Computed values

According to HSE06 + spin-orbit coupling, holes in Na2SeO4 (Fddd) (remark: The holes are so heavy that they may hop rather than move in bands, which the calculation assumes) has a Seebeck coefficient at 600 K (doping 1e+18 per cm³) of 818 μV/K, a Seebeck coefficient at 600 K (doping 1e+19 per cm³) of 620 μV/K, a Seebeck coefficient at 600 K (doping 1e+20 per cm³) of 421 μV/K and a Seebeck coefficient at 600 K (doping 1e+21 per cm³) of 221 μV/K.
At the DFT (r2SCAN) level, NaInSi2O6 clinopyroxene shows a rms displacement along one axis at 298 K (Na) of 0.131 Å, a rms displacement along one axis at 298 K (In) of 0.067 Å, a rms displacement along one axis at 298 K (Si) of 0.065 Å and a rms displacement along one axis at 298 K (O) of 0.085 Å.
According to DFT (r2SCAN), BaO2 (#62) has a rms displacement along one axis at 0 K (Ba) of 0.037 Å and a rms displacement along one axis at 0 K (O) of 0.069 Å.
At the DFT (r2SCAN) level, Ba4Y2Cu5PdO14 (#69) (remark: has imaginary modes; may be too low, without LO-TO splitting) shows a highest phonon frequency of 595 cm-1.
According to DFT (r2SCAN), Y2CF2 (#164) has an electronic permittivity of 6.11, an ionic permittivity of 19.1, a refractive index of 2.47, a birefringence of 0.628, a reflectance below the gap of 0.180 and an electronic polarisability of 11.1 Å³ per formula unit.
According to r²SCAN and r²SCAN+rVV10, anticotunnite Cs2S has a static dielectric constant of 9.2.
According to r²SCAN + spin-orbit coupling, electrons in rock-salt MgSe (Fm-3m) has a highest power factor over relaxation time (300 K) of 7.2 ×10¹⁰ W/(m K² s), a highest power factor over relaxation time (600 K) of 20 ×10¹⁰ W/(m K² s) and a highest power factor over relaxation time (900 K) of 36 ×10¹⁰ W/(m K² s).
According to DFT (r2SCAN), Sn3O4 (#135) (T = 300 K) has a cubic forces at classical thermal displacements percent of harmonic of 17, a four phonon percent of heat carrying phonons scattering of 6 and a tunnelling percent of conductivity of 4.
According to DFT (r2SCAN), Cu2CdSiTeS3 (#8) (remark: signs depend on the cell's orientation) has a Pockels coefficient (r51) of -2.82 pm/V, a Pockels coefficient (r13) of -2.05 pm/V, a Pockels coefficient (r11) of -1.62 pm/V, a Pockels coefficient (r31) of -1.19 pm/V, a Pockels coefficient (r53) of -1.14 pm/V and a Pockels coefficient (r33) of -0.70 pm/V.
According to r²SCAN+U, MnSnO4 (#65) has a highest phonon frequency of 805 cm-1, a mean phonon frequency of 407 cm-1, a Debye temperature of the mean phonon frequency of 781 K, a widest phonon gap of 0 cm-1, a zero point energy of 75.7 meV/atom and an isochoric specific heat at 298 K of 0.452 J/(g K).
At the r²SCAN+U level, MgCoF6 (#148) (T = 600 K) shows a frequency below which heat is carried (50%) of 72 cm-1 and a frequency below which heat is carried (90%) of 275 cm-1.
According to hybrid DFT (HSE06), IrP2 (#14) has an electronic permittivity of 13.9, a refractive index of 3.73, a birefringence of 0.150, a reflectance below the gap of 0.333 and an electronic polarisability of 8.87 Å³ per formula unit.